According to r2SCAN, monoclinic scandium aluminate (010) in P21/m (film thickness 6.5 Å) has a calculated smallest direct gap of 4.375 eV.
According to HSE06, orthorhombic antimony oxysulfide in Cmc21 has a calculated smallest direct gap of 1.135 eV.
At the HSE06 level, monoclinic PbSnSSe (010) in Cm (film thickness 18.8 Å) shows a calculated smallest direct gap of 1.182 eV.
According to r2SCAN, monoclinic K2SbBr5 (001) in C2 (film thickness 15.7 Å) has a calculated smallest direct gap of 2.074 eV.
According to LDA, a (001) slab of lead chloride (slab thickness of about 9 Å) has a calculated smallest direct gap of 3.511 eV.
At the HSE06 level, tetragonal CaAlSi (100) in I41md (film thickness 4.2 Å) (remark: doubtful) shows a calculated smallest direct gap of 0.282 eV.
At the HSE06 level, tetragonal ordered Ga0.2Al0.8N (110) in I4/m (film thickness 9.1 Å) shows a calculated smallest direct gap of 3.402 eV.
At the HSE06 level, orthorhombic ordered Rb0.5K0.5Au (010) in Amm2 (film thickness 4.7 Å) shows a calculated smallest direct gap of 0.420 eV.